First-principles data

Calculations on H_i near the SiO2/Si(001) interface in model 2 (1.9 Å deep in the Si from interface 2, bonds to 2 Si at charge +1 vs. 1 Si at charge -1) with r2SCAN meta-GGA (remark: one site in one model; shallow levels aren't counted) yield an energetically favored charge state with E_F at the VBM of silicon of 1 e and a charge state of lowest formation energy at the Si conduction band minimum of -1 e. With TASK, we obtain for interstitial H near the interface of Si3N4 on Si(001) (1.0 Å into the Si from interface 1, bonded to 1 N at charge +1, bonded to 1 Si at charge -1) (remark: one site in one model; shallow levels aren't counted) an energetically favored charge state with E_F at the VBM of silicon of 1 e and a charge state of lowest formation energy at the Si conduction band minimum of -1 e. Calculations on interstitial H near the interface of Si4O5N2 on Si(001) (4.3 Å into the amorphous Si4O5N2 from interface 1, bonded to 1 N at charge +1, bonded to 1 Si at charge -1) with HISS (remark: one site in one model; shallow levels aren't counted) yield an energetically favored charge state with E_F at the VBM of silicon of 1 e and a charge state of lowest formation energy at the Si conduction band minimum of -1 e. With HISS, we obtain for a Si dangling bond (backed by three Si) near the interface of HfSiO4 on Si(001) (0.6 Å into the Si from interface 2, the lower (001) face of Si against HfSiO4) (remark: one site in one model; shallow levels aren't counted) an energetically favored charge state with E_F at the VBM of silicon of 1 e and a charge state of lowest formation energy at the Si conduction band minimum of -1 e.